Simulation summary

According to PBEsol, a Tc(Mn) center in a sheet of NiMn2O8 (1 in every 6 substituted) has a net spin moment of the cell of 6 μB and a largest spin moment on one atom of 1.279 μB.